Relaxed structures from a DFT study of Ag on Si's site next to interstitial H in Si (Fd-3m)

They can include metastable forms and reference structures, such as a clean host or a free molecule. Learned potentials proposed many of the starting structures, and made any amorphous part.

A periodic cell (AgHSi255, charge -1, net moment 1 μB), relaxed in HSE06:
257
Lattice="-10.8781 10.8781 10.8781 10.8781 -10.8781 10.8781 10.8781 10.8781 -10.8781" pbc="T T T"
Si 12.16 9.433 -6.805
Si 6.8 9.518 -6.8
Si 5.438 5.44 -5.44
Si 13.598 8.15 -5.436
Si 8.16 8.159 -5.44
Si 4.081 4.08 -4.079
Si 14.96 4.079 -4.078
Si 6.8 6.802 -4.082
Si 12.238 6.792 -4.078
Si 9.524 9.521 -4.081
Si 6.803 12.24 -4.08
Si 4.081 14.955 -4.082
Si 5.443 2.721 -2.72
Si 16.317 2.718 -2.719
Si 2.722 5.444 -2.724
Si 8.161 5.439 -2.724
Si 13.6 5.434 -2.714
Si 5.441 8.185 -2.745
Si 10.882 8.159 -2.719
Si 8.164 10.881 -2.72
Si 5.443 13.599 -2.719
Si 2.721 16.313 -2.723
Si 14.956 1.358 -1.359
Si 6.803 4.084 -1.363
Si 12.24 4.077 -1.36
Si 17.678 4.076 -1.356
Si 4.083 6.836 -1.398
Si 9.52 6.799 -1.361
Si 1.363 9.52 -1.359
Si 6.802 9.523 -1.365
Si 4.081 12.238 -1.362
Si 4.081 17.67 -1.367
Si 14.961 6.761 -1.322
Si 5.436 5.487 -0.054
Si 5.443 0.025 0.012
Si 10.869 -0.002 0.005
Si 16.317 0 0.001
Si 2.72 2.723 -0.009
Si 8.175 2.717 -0.016
Si 13.596 2.715 0.003
Si 0.004 5.439 0
Si 10.882 5.439 0
Si 16.319 5.413 0.026
Si 2.723 8.161 -0.005
Si 8.16 8.162 -0.002
Si 0.023 10.877 0.021
Si 5.441 10.879 -0.002
Si 2.721 13.597 -0.002
Si 2.723 19.028 -0.009
Si 1.282 1.353 1.274
Si 4.082 4.148 1.287
Si 14.957 -1.352 1.368
Si 9.496 -1.344 1.376
Si 6.798 1.408 1.359
Si 12.232 1.359 1.362
Si 17.678 1.358 1.36
Si -1.354 4.078 1.363
Si 9.518 4.085 1.358
Si 14.956 4.063 1.376
Si 1.362 6.803 1.36
Si 6.804 6.799 1.354
Si 12.241 6.8 1.361
Si -1.357 9.518 1.362
Si 4.084 9.517 1.359
Si 9.521 9.521 1.36
Si 1.375 12.238 1.373
Si 6.801 12.238 1.358
Si -1.359 14.954 1.362
Si 4.082 14.957 1.356
Si 1.358 17.667 1.354
Si 2.493 -0.167 2.553
Si 5.499 2.903 2.597
Si 5.443 -2.708 2.745
Si 10.869 -2.715 2.718
Si 16.317 -2.719 2.72
Si 8.122 0.016 2.736
Si 13.594 0.004 2.724
Si 19.038 -0.004 2.716
Si 0.007 2.712 2.717
Si 10.871 2.719 2.72
Si 16.32 2.713 2.728
Si -2.715 5.438 2.723
Si 2.726 5.442 2.708
Si 13.597 5.435 2.723
Si 8.203 5.483 2.725
Si 0 8.16 2.719
Si 5.443 8.156 2.716
Si 10.901 8.179 2.719
Si -2.719 10.877 2.719
Si 2.728 10.875 2.725
Si 8.159 10.878 2.719
Si 0.003 13.595 2.722
Si 5.442 13.598 2.716
Si 2.721 16.314 2.718
Si -0.054 18.976 2.711
H 3.048 0.806 3.525
Si 6.836 4.126 4.041
Si 14.956 -4.079 4.078
Si 6.798 -1.361 4.127
Si 12.232 -1.358 4.078
Si -1.357 1.355 4.075
Si 9.507 1.363 4.082
Si 14.956 1.362 4.082
Si -4.075 4.078 4.082
Si 1.386 4.067 4.077
Si 12.233 4.077 4.079
Si -1.357 6.8 4.082
Si 4.084 6.796 4.077
Si 9.552 6.832 4.077
Si -4.077 9.516 4.08
Si 1.362 9.516 4.08
Si 6.8 9.517 4.078
Si -1.358 12.235 4.08
Si 4.084 12.238 4.076
Si 1.362 14.955 4.08
Si -1.394 17.64 4.082
Si 4.078 17.672 4.081
Ag 4.528 1.595 4.315
Si 5.443 -5.44 5.441
Si 8.175 -2.736 5.437
Si 13.596 -2.716 5.435
Si 0.007 -0.002 5.432
Si 10.871 0 5.438
Si 16.32 0.008 5.433
Si -2.712 2.719 5.438
Si 8.128 2.711 5.431
Si 13.595 2.72 5.44
Si -5.435 5.439 5.441
Si 0.01 5.433 5.425
Si 5.454 5.438 5.429
Si 10.874 5.435 5.439
Si -2.718 8.159 5.44
Si 2.722 8.154 5.437
Si 8.165 8.161 5.438
Si -5.436 10.875 5.44
Si 0.002 10.876 5.439
Si 5.434 10.875 5.433
Si -2.721 13.593 5.44
Si 2.727 13.597 5.436
Si -0.002 16.31 5.44
Si 2.726 2.78 5.499
Si 5.499 -0.123 5.623
Si 6.803 -4.083 6.803
Si 12.24 -4.08 6.796
Si 9.518 -1.362 6.805
Si 14.956 -1.344 6.782
Si 6.836 1.321 6.846
Si 1.386 1.357 6.786
Si 12.233 1.359 6.797
Si -1.345 4.075 6.795
Si 4.096 4.106 6.825
Si 9.503 4.067 6.787
Si -4.075 6.799 6.802
Si 1.366 6.791 6.797
Si 6.8 6.8 6.794
Si 12.237 6.792 6.794
Si -6.796 9.514 6.799
Si -1.358 9.517 6.801
Si 4.077 9.516 6.798
Si 9.519 9.52 6.795
Si -4.078 12.234 6.801
Si 1.368 12.237 6.792
Si 6.787 12.239 6.785
Si -1.359 14.952 6.798
Si 4.082 -1.433 6.868
Si 8.138 10.876 8.136
Si 0.012 13.595 8.149
Si 8.161 -5.443 8.159
Si 5.436 -2.774 8.207
Si 10.882 -2.72 8.158
Si 2.726 -0.011 8.162
Si 8.203 0.005 8.203
Si 13.597 0.003 8.155
Si 0.01 2.705 8.153
Si 5.454 2.71 8.158
Si 10.874 2.719 8.155
Si -2.71 5.436 8.156
Si 8.156 5.434 8.154
Si 2.734 5.458 8.178
Si -5.434 8.161 8.164
Si 0.004 8.154 8.156
Si 5.439 8.158 8.156
Si 10.878 8.152 8.152
Si -8.157 10.876 8.156
Si -2.716 10.878 8.163
Si 2.718 10.876 8.16
Si 12.238 -6.798 9.512
Si 9.52 -4.081 9.519
Si 1.362 -1.36 9.523
Si 6.804 -1.366 9.519
Si -1.357 1.362 9.52
Si 4.084 1.357 9.516
Si -4.075 4.082 9.519
Si 1.366 4.077 9.51
Si 6.8 4.074 9.52
Si 12.237 4.075 9.511
Si -1.36 6.801 9.521
Si 4.082 6.816 9.535
Si 9.516 6.793 9.513
Si -4.083 9.528 9.53
Si 1.356 9.518 9.523
Si 6.794 9.518 9.514
Si 12.236 9.512 9.509
Si -6.8 12.239 9.514
Si -1.345 12.242 9.506
Si 9.484 12.24 9.481
Si 9.552 1.358 9.551
Si 10.823 10.869 10.817
Si 8.16 -8.16 10.878
Si 2.723 -2.725 10.881
Si 8.16 -2.722 10.881
Si 0 -0.001 10.879
Si 5.443 -0.004 10.876
Si -2.718 2.72 10.879
Si 2.722 2.717 10.874
Si 8.165 2.718 10.881
Si -5.434 5.444 10.881
Si 0.004 5.436 10.873
Si 5.439 5.437 10.878
Si 10.878 5.432 10.872
Si -2.721 8.164 10.884
Si 2.72 8.169 10.889
Si 8.15 8.151 10.871
Si 6.802 -4.085 12.243
Si 4.084 -1.361 12.237
Si 1.362 1.36 12.236
Si 6.8 1.358 12.236
Si -1.358 4.082 12.237
Si 4.077 4.079 12.236
Si -4.083 6.81 12.248
Si 1.356 6.803 12.238
Si 6.794 6.794 12.238
Si -6.786 9.505 12.225
Si 9.508 9.508 12.228
Si 5.441 -2.722 13.598
Si 2.728 0.005 13.595
Si 0.002 2.72 13.596
Si 5.434 2.714 13.594
Si -2.716 5.443 13.598
Si 2.718 5.44 13.596
Si 8.138 5.416 13.596
Si 4.081 -4.082 14.958
Si 1.375 -1.347 14.957
Si -1.358 1.36 14.955
Si 4.084 1.357 14.958
Si -4.078 4.081 14.954
Si 1.368 4.072 14.956
Si 6.787 4.065 14.959
Si -1.345 6.786 14.962
Si 2.721 -2.722 16.317
Si 0.003 0.002 16.315
Si -2.721 2.72 16.313
Si 2.727 2.716 16.317
Si 0.012 5.429 16.315
Si 1.362 1.36 17.675
Si -1.359 4.078 17.672
Si -0.002 2.72 19.03

A periodic cell (AgHSi255, charge +1, net moment 1 μB), relaxed in DD-r2SCAN (8.5% exact exchange):
257
Lattice="-10.8755 10.8755 10.8755 10.8755 -10.8755 10.8755 10.8755 10.8755 -10.8755" pbc="T T T"
Si 9.52 9.521 -9.519
Si 10.885 8.167 -8.159
Si 8.161 10.876 -8.157
Si 9.536 6.818 -6.791
Si 6.804 9.52 -6.794
Si 5.445 5.447 -5.445
Si 10.883 5.448 -5.43
Si 8.163 8.162 -5.432
Si 5.441 10.875 -5.436
Si 9.526 4.085 -4.073
Si 14.952 4.095 -4.061
Si 6.801 6.802 -4.076
Si 12.237 6.807 -4.063
Si 4.078 9.517 -4.08
Si 9.52 9.52 -4.066
Si 6.798 12.236 -4.075
Si 10.878 2.72 -2.716
Si 16.31 2.724 -2.715
Si 8.156 5.438 -2.719
Si 13.59 5.458 -2.691
Si 5.434 8.155 -2.721
Si 10.879 8.163 -2.699
Si 2.72 10.875 -2.72
Si 8.152 10.873 -2.712
Si 5.436 13.595 -2.719
Si 9.521 1.359 -1.356
Si 14.954 1.359 -1.359
Si 6.795 4.077 -1.363
Si 12.233 4.078 -1.351
Si 4.076 6.788 -1.37
Si 9.513 6.798 -1.353
Si 1.363 9.515 -1.361
Si 6.788 9.514 -1.358
Si 4.075 12.237 -1.362
Si 6.792 14.957 -1.361
Si 9.506 12.233 -1.343
Si 10.876 -0.002 0.004
Si 16.314 0.002 0.001
Si 2.715 2.714 -0.009
Si 8.15 2.71 -0.005
Si 13.594 2.715 0.002
Si 5.426 5.429 -0.007
Si 10.867 5.432 0.003
Si 8.141 8.15 0
Si 2.717 8.15 -0.006
Si 0.009 10.874 0.002
Si 5.43 10.876 -0.001
Si 10.87 10.871 0.034
Si 2.72 13.598 -0.002
Si 8.146 13.598 0.006
Si 0.01 16.323 -0.007
Si 4.073 -1.356 1.355
Si 9.509 -1.358 1.357
Si 14.956 -1.357 1.361
Si 1.359 1.356 1.354
Si 6.789 1.353 1.356
Si 12.235 1.358 1.362
Si 17.678 1.358 1.357
Si -1.349 4.068 1.354
Si 4.07 4.069 1.355
Si 9.505 4.066 1.36
Si 14.955 4.07 1.362
Si 1.362 6.789 1.355
Si 6.779 6.786 1.358
Si 12.211 6.785 1.389
Si -1.344 9.513 1.361
Si 4.074 9.514 1.357
Si 9.492 9.496 1.381
Si 1.364 12.24 1.359
Si 6.783 12.238 1.36
Si -1.341 14.968 1.358
Si 4.075 14.961 1.357
Si 1.364 17.68 1.356
Si 5.429 -2.711 2.72
Si 10.867 -2.714 2.721
Si 16.32 -2.712 2.719
Si 2.709 -0.007 2.717
Si 8.15 -0.002 2.718
Si 13.596 0 2.72
Si 0.004 2.712 2.72
Si 5.405 2.686 2.715
Si 10.869 2.711 2.718
Si 16.318 2.714 2.719
Si -2.7 5.423 2.725
Si 2.716 5.43 2.717
Si 8.077 5.362 2.708
Si 13.588 5.42 2.72
Si 10.692 7.984 2.742
Si 0.009 8.15 2.719
Si 5.426 8.151 2.717
Si -2.695 10.88 2.719
Si 2.719 10.88 2.719
Si 8.131 10.87 2.718
Si 0.011 13.604 2.719
Si 5.429 13.602 2.72
Si -2.683 16.347 2.712
Si 2.72 16.321 2.719
Si 4.075 -4.072 4.082
Si 9.508 -4.073 4.081
Si 14.958 -4.069 4.077
Si 1.359 -1.358 4.083
Si 6.792 -1.359 4.081
Si 12.233 -1.359 4.077
Si 4.059 1.34 4.083
Si -1.357 1.357 4.081
Si 9.51 1.354 4.078
Si 14.957 1.357 4.079
Si 6.746 4.029 4.084
Si -4.072 4.071 4.078
Si 1.361 4.071 4.08
Si 12.227 4.065 4.081
Si 9.385 6.671 4.112
Si -1.345 6.787 4.081
Si 4.071 6.791 4.078
Si 14.962 6.775 4.063
Si -4.036 9.513 4.086
Si 1.363 9.518 4.075
Si 6.779 9.511 4.081
Si -1.343 12.242 4.08
Si 4.074 12.244 4.083
Si 9.491 12.243 4.058
Si -4.023 15.004 4.082
Si 1.365 14.964 4.083
Si 11.988 9.273 4.166
Si 5.431 -5.428 5.446
Si 10.872 -5.432 5.437
Si 2.718 -2.715 5.445
Si 8.149 -2.715 5.446
Si 13.594 -2.715 5.436
Si 0 0 5.444
Si 5.433 -0.004 5.444
Si 10.875 0 5.436
Si -2.715 2.715 5.442
Si 2.715 2.712 5.444
Si 8.148 2.708 5.438
Si 13.596 2.714 5.436
Si -5.43 5.43 5.437
Si 0.007 5.429 5.445
Si 5.424 5.429 5.439
Si 10.859 5.411 5.443
Si -2.695 8.147 5.446
Si 8.122 8.141 5.444
Si 13.607 8.128 5.422
Si 2.719 8.16 5.434
Si -5.397 10.871 5.439
Si 0.009 10.878 5.439
Si 5.429 10.879 5.44
Si 10.834 10.887 5.428
Si -2.702 13.603 5.435
Si 2.718 13.607 5.449
Si 8.146 13.602 5.435
Si 6.79 -4.073 6.81
Si 12.235 -4.076 6.792
Si 4.075 -1.358 6.808
Si 9.519 -1.361 6.796
Si 1.356 1.358 6.807
Si 6.794 1.355 6.802
Si 12.237 1.356 6.795
Si -1.358 4.074 6.805
Si 4.071 4.075 6.802
Si 9.508 4.06 6.808
Si 14.954 4.076 6.793
Si -4.074 6.796 6.793
Si 1.36 6.804 6.792
Si 6.774 6.789 6.809
Si 12.224 6.785 6.791
Si -1.346 9.517 6.8
Si 4.073 9.518 6.798
Si 9.494 9.504 6.795
Si -4.05 12.245 6.805
Si 1.363 12.239 6.801
Si 6.79 12.239 6.795
Si 13.59 -5.447 8.14
Si 2.72 5.452 8.149
Si -5.444 8.16 8.136
Si 10.874 8.158 8.147
Si -5.437 13.59 8.147
Si 8.155 -5.436 8.158
Si 5.428 -2.709 8.179
Si 10.877 -2.718 8.156
Si 2.719 0.004 8.168
Si 8.166 0.005 8.156
Si -0.001 2.713 8.172
Si 5.441 2.722 8.159
Si 10.881 2.712 8.157
Si -2.719 5.437 8.159
Si 8.155 5.438 8.156
Si 13.594 5.434 8.151
Si 0.006 8.158 8.16
Si 5.427 8.16 8.161
Si -2.706 10.871 8.16
Si 2.718 10.877 8.159
Si 8.145 10.877 8.154
Si 6.797 -6.794 9.518
Si 12.234 -6.807 9.5
Si 9.521 -4.081 9.513
Si 6.815 -1.359 9.516
Si 1.362 -1.344 9.542
Si 4.079 1.368 9.519
Si 9.529 1.357 9.516
Si 1.354 4.104 9.503
Si 6.8 4.081 9.518
Si 12.236 4.079 9.513
Si -6.801 6.803 9.503
Si -1.363 6.803 9.514
Si 4.073 6.804 9.519
Si 9.516 6.799 9.511
Si -4.085 9.517 9.504
Si 1.361 9.518 9.52
Si 6.793 9.516 9.515
Si -6.799 12.233 9.506
Si 4.074 -4.052 9.563
Si 8.16 -8.158 10.87
Si 5.437 -5.436 10.889
Si 10.879 -5.445 10.868
Si 8.167 -2.717 10.88
Si 5.473 0.038 10.874
Si 8.185 2.735 10.866
Si 2.734 2.76 10.859
Si -5.443 5.444 10.87
Si -0.004 5.447 10.877
Si 5.448 5.455 10.871
Si -8.156 8.16 10.867
Si -2.726 8.161 10.87
Si 2.718 8.161 10.881
Si 8.162 8.165 10.87
Si -5.442 10.873 10.867
Si 2.7 -2.67 10.954
Si 6.827 -4.097 12.233
Si 4.215 -1.368 12.236
Si 6.845 1.38 12.231
Si 1.299 1.488 12.17
Si -1.39 4.109 12.229
Si 4.09 4.107 12.232
Si -4.093 6.811 12.23
Si 1.354 6.806 12.237
Si 6.808 6.81 12.233
Si 5.484 -2.738 13.62
H 1.49 -1.104 13.616
Si -0.033 2.759 13.598
Si 5.522 2.795 13.564
Si -2.741 5.459 13.598
Si 2.722 5.452 13.592
Ag 2.767 0.108 13.682
Si 1.359 4.092 14.944
Si 4.264 1.464 14.961
Si -4.089 4.088 14.955
Si 2.721 2.703 16.269
Si 4.072 -1.348 17.646
Si 1.37 1.344 17.641
Si -1.362 4.079 17.666
Si 4.09 4.071 17.652
Si 2.717 -0.003 19.021
Si 0.003 2.71 19.008
Si 1.357 -1.359 20.383
Si -1.357 1.357 20.378
Si 0 0.002 21.743

A periodic cell (AgHSi255, charge -1, net moment 1 μB), relaxed in DD-r2SCAN (8.5% exact exchange):
257
Lattice="-10.8755 10.8755 10.8755 10.8755 -10.8755 10.8755 10.8755 10.8755 -10.8755" pbc="T T T"
Si 14.948 6.798 -6.795
Si 12.114 9.394 -6.838
Si 6.796 9.519 -6.798
Si 9.517 12.23 -6.795
Si 13.582 8.162 -5.45
Si 10.882 10.863 -5.452
Si 8.151 8.155 -5.439
Si 4.076 4.078 -4.075
Si 14.957 4.08 -4.077
Si 6.793 6.801 -4.082
Si 12.236 6.799 -4.082
Si 9.518 9.517 -4.083
Si 6.799 12.239 -4.077
Si 5.439 2.721 -2.717
Si 16.315 2.72 -2.716
Si 2.717 5.44 -2.718
Si 8.159 5.441 -2.728
Si 13.595 5.438 -2.719
Si 5.435 8.179 -2.74
Si 10.877 8.158 -2.72
Si 8.158 10.877 -2.72
Si 5.439 13.597 -2.716
Si 4.079 1.361 -1.356
Si 14.953 1.36 -1.359
Si 1.364 4.074 -1.353
Si 6.804 4.087 -1.368
Si 12.237 4.079 -1.363
Si 4.08 6.829 -1.391
Si 9.517 6.799 -1.363
Si 1.36 9.516 -1.356
Si 6.798 9.52 -1.364
Si 4.078 12.235 -1.36
Si 4.077 17.663 -1.368
Si 14.955 6.782 -1.344
Si 9.506 12.237 -1.349
Si 5.445 0.019 0.013
Si 10.871 0.002 0.001
Si 16.312 0.001 0
Si 2.736 2.729 0.011
Si 8.193 2.721 -0.04
Si 13.593 2.719 0
Si 0.005 5.437 0.004
Si 10.879 5.44 -0.002
Si 16.314 5.428 0.011
Si 5.44 5.482 -0.047
Si 2.72 8.155 0
Si 8.159 8.162 -0.003
Si 0.012 10.876 0.013
Si 5.438 10.875 0
Si 2.719 13.594 -0.001
Si 8.15 13.595 0.008
Si 2.722 19.02 -0.01
Si 1.338 1.373 1.348
Si 6.831 1.404 1.32
Si 4.118 4.126 1.31
Si 1.352 17.658 1.35
Si 14.952 -1.351 1.367
Si 9.502 -1.346 1.37
Si 12.231 1.362 1.36
Si 17.673 1.36 1.358
Si -1.347 4.076 1.37
Si 9.518 4.085 1.353
Si 14.953 4.073 1.365
Si 1.37 6.788 1.368
Si 6.804 6.801 1.352
Si 12.237 6.799 1.361
Si -1.358 9.513 1.361
Si 4.081 9.514 1.36
Si 9.518 9.52 1.36
Si 1.369 12.234 1.368
Si 6.794 12.235 1.363
Si -1.361 14.948 1.363
Si 4.079 14.955 1.358
Si 2.538 -0.18 2.607
Si 5.515 2.815 2.604
Si 5.441 -2.705 2.745
Si 10.868 -2.714 2.717
Si 16.31 -2.716 2.722
Si 8.132 0.021 2.719
Si 13.59 0.006 2.723
Si 19.031 -0.001 2.717
Si 0.012 2.723 2.743
Si 10.87 2.722 2.718
Si 16.314 2.719 2.72
Si -2.714 5.438 2.722
Si 2.738 5.421 2.715
Si 13.593 5.437 2.721
Si 8.183 5.465 2.722
Si 0.003 8.152 2.717
Si 5.441 8.153 2.717
Si 10.888 8.17 2.719
Si -2.719 10.873 2.719
Si 2.725 10.873 2.723
Si 8.156 10.876 2.721
Si 0.002 13.592 2.722
Si 5.438 13.596 2.719
Si 2.718 16.312 2.717
Si -0.094 18.938 2.697
H 2.983 0.229 4.037
Ag 4.211 1.473 4.03
Si 6.816 4.1 4.037
Si 9.513 -4.072 4.083
Si 14.95 -4.077 4.079
Si 12.229 -1.358 4.078
Si 6.768 -1.313 4.113
Si 9.507 1.365 4.078
Si 14.952 1.365 4.077
Si -4.075 4.078 4.079
Si 1.406 4.054 4.105
Si 12.231 4.079 4.079
Si -1.353 6.795 4.083
Si 4.083 6.791 4.078
Si 9.536 6.818 4.075
Si -4.078 9.514 4.08
Si 1.361 9.512 4.078
Si 6.798 9.514 4.079
Si -1.36 12.232 4.079
Si 4.084 12.234 4.077
Si 1.362 14.953 4.078
Si -1.416 17.616 4.083
Si 5.438 -5.434 5.439
Si 10.873 -5.435 5.438
Si 16.308 -5.439 5.438
Si 8.148 -2.704 5.432
Si 13.59 -2.716 5.437
Si 10.868 0.002 5.435
Si 16.314 0.011 5.432
Si -2.715 2.72 5.439
Si 8.138 2.725 5.428
Si 13.591 2.719 5.437
Si -5.436 5.437 5.438
Si 0.015 5.43 5.431
Si 5.445 5.425 5.427
Si 10.873 5.44 5.439
Si -2.716 8.155 5.438
Si 2.721 8.151 5.435
Si 8.159 8.156 5.438
Si -5.438 10.874 5.44
Si 0.002 10.873 5.437
Si 5.438 10.874 5.438
Si -2.722 13.589 5.438
Si 2.729 13.595 5.432
Si -0.002 16.308 5.437
Si 5.446 0.012 5.544
Si 2.736 2.733 5.529
Si 9.516 -6.795 6.799
Si 6.795 -4.07 6.797
Si 12.233 -4.078 6.798
Si 4.08 -1.371 6.814
Si 9.512 -1.356 6.8
Si 14.951 -1.344 6.783
Si 1.359 1.357 6.804
Si 6.822 1.359 6.833
Si 12.231 1.358 6.795
Si -1.349 4.076 6.796
Si 4.084 4.101 6.828
Si 9.507 4.074 6.789
Si 14.954 4.075 6.794
Si -4.076 6.797 6.799
Si 1.364 6.794 6.8
Si 6.794 6.791 6.79
Si 12.234 6.796 6.798
Si -6.797 9.515 6.8
Si -1.36 9.515 6.799
Si 4.076 9.514 6.795
Si 9.515 9.517 6.798
Si -4.079 12.233 6.801
Si 1.372 12.234 6.785
Si 6.794 12.236 6.795
Si -1.357 14.95 6.794
Si 0.019 13.592 8.138
Si 10.875 -8.154 8.159
Si 8.155 -5.433 8.156
Si 5.424 -2.736 8.171
Si 10.874 -2.717 8.157
Si 2.715 -0.006 8.162
Si 8.178 0.007 8.182
Si 13.592 0.002 8.156
Si -0.01 2.705 8.164
Si 5.446 2.725 8.169
Si 10.87 2.717 8.151
Si -2.713 5.437 8.155
Si 8.154 5.436 8.154
Si 13.594 5.431 8.151
Si 2.727 5.456 8.178
Si -5.436 8.157 8.16
Si 0.002 8.155 8.157
Si 5.435 8.153 8.152
Si 10.875 8.157 8.158
Si -8.155 10.877 8.159
Si -2.718 10.874 8.159
Si 2.719 10.874 8.157
Si 8.15 10.876 8.152
Si 6.801 -6.796 9.52
Si 9.518 -4.079 9.519
Si 1.359 -1.359 9.521
Si 6.794 -1.361 9.512
Si 4.078 1.36 9.515
Si 9.533 1.358 9.536
Si -4.077 4.083 9.519
Si 1.359 4.075 9.51
Si 6.799 4.081 9.526
Si 12.232 4.07 9.508
Si -1.361 6.8 9.519
Si 4.076 6.813 9.533
Si 9.513 6.794 9.513
Si -9.516 9.517 9.517
Si -4.084 9.522 9.524
Si 1.357 9.518 9.52
Si 6.789 9.515 9.509
Si -1.333 12.238 9.489
Si 9.506 12.234 9.508
Si 8.163 -8.155 10.88
Si 2.72 -2.721 10.878
Si 8.154 -2.719 10.875
Si -0.002 0.002 10.878
Si 5.437 -0.002 10.874
Si 2.717 2.718 10.874
Si 8.159 2.716 10.88
Si -5.436 5.445 10.881
Si 0 5.436 10.873
Si 5.435 5.441 10.88
Si 10.872 5.427 10.867
Si -2.721 8.162 10.88
Si 2.718 8.168 10.887
Si 8.145 8.154 10.867
Si 10.864 10.879 10.866
Si 6.8 -4.081 12.238
Si 4.08 -1.36 12.235
Si 1.359 1.362 12.235
Si 6.796 1.355 12.235
Si -1.362 4.082 12.237
Si 4.073 4.078 12.235
Si -4.082 6.81 12.246
Si 1.355 6.8 12.236
Si 6.791 6.796 12.238
Si -6.786 9.493 12.223
Si 9.502 9.509 12.225
Si 5.439 -2.72 13.596
Si 2.719 0.001 13.594
Si -0.001 2.72 13.595
Si 5.424 2.706 13.593
Si -2.719 5.444 13.597
Si 2.715 5.439 13.595
Si 8.12 5.402 13.593
Si 4.079 -4.079 14.955
Si 1.366 -1.353 14.956
Si -1.36 1.361 14.955
Si 4.072 1.354 14.956
Si -4.079 4.082 14.954
Si 1.358 4.079 14.956
Si 6.773 4.055 14.957
Si 2.72 -2.719 16.315
Si 0 0.002 16.315
Si -2.72 2.721 16.314
Si 2.717 2.719 16.315
Si 1.358 1.36 17.675
